Formula, Theory, d(F–Si) in the adsorbate [Å], d(Si–I) in the adsorbate [Å]
SiFI3 on the Si-terminated (111) surface of NiSi2, rev-vdW-DF2, 1.60, 2.45